HSE06 on r2SCAN geometries gives an O atom (bonded to 2 In and 1 Zn; 3.55 Å from the defect) at an O vacancy holding two H (charge 0; as two H on metals; the missing O was bonded to 2 In and 1 Zn; nearest metals In at 2.1 Å, In at 2.5 Å, Zn at 2.5 Å, Zn at 2.6 Å and Zn at 3.7 Å) in low-density a-InGaZnO4 (ρ = 4.75 g/cm³) (remark: such values missed their lab check; a learned potential made the glass) a C_Q (e²qQ/h) of ¹⁷O of 5.71 MHz.